orthorhombic SnCu2V (Ama2)
functional: MACE-MPA-0 (machine-learned potential)
compression modulus: 107 GPa

Sr2ZrRuO6 (P4/mmm)
functional: SevenNet-0 (machine-learned potential)
compression modulus: 154 GPa

rock salt HfC
functional: PET-MAD-S 1.6 (machine-learned potential)
compression modulus: 220 GPa
experiment: bulk modulus = 242 GPa (B1 NaCl, 298 K)

monoclinic SnZrGe2O8 (P2/m)
functional: SevenNet-0 (machine-learned potential)
compression modulus: 196 GPa